Crystal	System	Method	Remark	ΔE for O transfer (film → electrode) [eV]
a shorted capacitor of polar (Pca21) Hf0.5Zr0.5O2 (001) between Hf-ended HfN(111) electrodes	8 cation planes thick, ordered alloy, rock-salt HfN strained to fit the film, abrupt single-domain model, polarization counted from cubic fluorite, polarized from bottom to top, with one O moved from the film's outermost layer into the electrode at the top interface, one per 79 Å², neutral cell	RPBE on r2SCAN+rVV10 geometries	the same calculation in r2SCAN+rVV10 missed its lab check; the electrode is strained by up to 5.3%; the film became distorted at an interface	6.41
a shorted capacitor of polar (Pca21) HfO2 (001) between O-ended RuO2(100) electrodes	8 cation planes thick, rutile RuO2 strained to fit the film, abrupt single-domain model, polarization counted from cubic fluorite, polarized from bottom to top, with one O moved from the film's outermost layer into the electrode at the bottom interface, one per 79 Å², neutral cell	r2SCAN+rVV10	this method missed its lab check; an electrode reconstructed	3.84
Pca2_1 ZrO$_2$(001) ferroelectric capacitor with Co-terminated CoSi$_2$(001) electrodes under short-circuit boundary conditions	8 cation planes thick, fluorite-type CoSi2 strained to fit the film, abrupt single-domain model, polarization counted from cubic fluorite, polarized from bottom to top, with one O moved from the film's outermost layer into the electrode at the top interface, one per 53 Å², neutral cell	RPBE on r2SCAN+rVV10 geometries	the same calculation in r2SCAN+rVV10 missed its lab check	3.11
(001)-oriented polar orthorhombic HfO$_2$ film (space group Pca2_1) between two short-circuited RhAl(110) electrodes	8 cation planes thick, CsCl-type RhAl strained to fit the film, abrupt single-domain model, polarization counted from cubic fluorite, polarized from bottom to top, with one O moved from the film's outermost layer into the electrode at the bottom interface, one per 79 Å², neutral cell	RPBE on r2SCAN+rVV10 geometries	the same calculation in r2SCAN+rVV10 missed its lab check; an electrode reconstructed	2.39
ferroelectric Pca2_1 Hf$_{0.5}$Zr$_{0.5}$O$_2$(001) film sandwiched between V-terminated VN(111) electrodes under short-circuit conditions	8 cation planes thick, ordered alloy, rock-salt VN strained to fit the film, abrupt single-domain model, polarization counted from cubic fluorite, polarized from bottom to top, with one O moved from the film's outermost layer into the electrode at the bottom interface, one per 79 Å², neutral cell	PBEsol with a finer k-mesh on r2SCAN+rVV10 geometries	the same calculation in r2SCAN+rVV10 missed its lab check; an electrode reconstructed; the defect may be spread over several sites	1.02